First-principles data

We ran r2SCAN meta-GGA on gold-197 Mössbauer spectra of monoclinic AuSO4 (C2/c, No. 15) and found that its Au quadrupole splitting is -0.82 mm/s, its principal EFG component Vzz at the Au site is -7.38 ×10²¹ V/m² and its asymmetry parameter of the electric field gradient at Au is 0.52.